- gaseous BaF2, name: barium difluoride: ωB97X-D3(BJ) r(Ba-F) (center to ligand) 2.223 Å, angle between two Ba–F bonds 122 degrees